DFT results

1. Mg3Te2S (Cc): HISS theoretical band-gap energy 3.56 eV